Simulation summary

At the r²SCAN level, PdCo2FeN (P4/mmm) shows a net magnetic moment μ of 1.33 μB per atom.